Crystal & Case & Theory & Remark & Energy to dissolve Al from α-alumina, with the displaced host cations forming monoclinic ZrO2 [eV per Al] \\
\hline
free-standing ZrO2 slab (parent phase: tetragonal P42/nmc, orientation: (101), cation layers: 6) & indices based on a 3.6 × 3.6 × 5.2 Å cell, 2 H2O uptake on each face, 2 Al on the Zr sublattice with 1 O vacancy per 45 Å² cell, dopants in the innermost layers & r2SCAN+rVV10 & not checked against measurements; the doped film is only metastable & 1.281 \\